- NaPt2Al4 (R-3m): DFT (PBEsol) V/N 18 Å³/atom
- TaNi5PdTe2 (C2/m, monoclinic): DFT (r2SCAN) V/N 16 Å³/atom
- CuIn2AsS2 (I-4m2, tetragonal): PET-MAD corrected by r2SCAN, by classical dynamics (remark: an upper limit) logarithm of the copper tracer diffusion coefficient D* (or its upper limit) in the pristine crystal at 600 K -8.20 log₁₀ of cm²/s
- BaSrCaMoO6 (F-43m, cubic): DFT (r2SCAN) V/N 14 Å³/atom
- K2Cu2HfTe4 (P42/mcm, tetragonal), H at an interstitial site (H_{i}): r2SCAN, against HSE06's band edges acceptor transition level relative to the valence band maximum 0.88 eV, trap depth of the deepest defect level, relative to the nearest band edge 0.88 eV
- Cu16B15PSe16S16 (P1): r2SCANh net magnetic moment μ 0.0 Bohr magnetons per atom
- KLaTe2 (R-3m, rhombohedral): r2SCAN+rVV10 surface energy weighted by Wulff facet area fractions 0.41 J m⁻², surface area fraction of the dominant form on the equilibrium crystal shape 83 %, flatness of the equilibrium crystal habit 1.09, elongation of the equilibrium crystal shape 1, particle sphericity from the Wulff construction 0.84, formation energy ΔE_f for a 5 nm crystallite -1.606 eV per atom
- YRhO3 (Pnma), start: r²SCAN: GW (G0W0 from r2SCAN) theoretical bandgap energy 2.1 eV
- RhPdCu3Be5(11-20) surface (R3m, rhombohedral): DFT (r2SCAN) H2 adsorption energy ΔE_ads in the molecular state from r2SCAN -0.52 eV
- Fe7CrW12O48 (R3, rhombohedral): r2SCAN+U (remark: the magnetic order is undecided) net magnetic moment μ 0.0 Bohr magnetons per atom
- YRu2B2 (Fddd), (010) surface: DFT (r2SCAN) surface formation energy 2.1 J m⁻²
- Lu4Sn3O12 (P-1, triclinic): DFT (r2SCAN) net magnetic moment μ 0.0 Bohr magnetons per atom
- Ag2Al3C(0001) surface (P-3m1, trigonal): DFT (r2SCAN) workfunction 4.2 eV
- Zn5S3F4 (C2221, orthorhombic): DD-r2SCANH with spin-orbit coupling theoretical bandgap energy 4.4 eV
- SnNb6S14 (R3): hybrid DFT (HSE06) theoretical bandgap energy 0.2 eV
- RbAcSiO4 (Pnma): DFT (r2SCAN) net magnetic moment μ 0.0 Bohr magnetons per atom
- TiP-type HfAs: DFT (r2SCAN) crystal density 10.65 g/cm3, decomposition energy ΔE_d (compound minus competing phases) -192 meV atom⁻¹, atomization energy per atom 5.77 eV per atom, density of states at the Fermi level 0.29 per eV per atom
- Ru4Si3(017) surface (Pnma, orthorhombic): DFT (r2SCAN) surface formation energy 2.1 J m⁻²
- Nb3Te4Se2 (C2/m): rev-vdW-DF2 crystal density 7.00 g/cm3, decomposition energy ΔE_d (compound minus competing phases) 45 meV atom⁻¹, density of states at the Fermi level 0.45 per eV per atom
- Hf2ZrN4(023) surface (Cmcm, orthorhombic): DFT (r2SCAN) surface formation energy 1.7 J m⁻²
- Nb5V7O30 (Pm, monoclinic): r2SCAN+rVV10 V/N 13 Å³/atom
- FrScO2 (P4/nmm), (001) surface: r2SCAN+rVV10 ionisation energy 3.0 eV
- CaLa2Cu6(30-32) surface (P6/mmm, hexagonal): DFT (r2SCAN) surface formation energy 1.0 J m⁻²
- Li2Bi4I (R-3m, rhombohedral): r2SCAN+rVV10 shear modulus of elasticity 10 GPa, Young modulus 26 GPa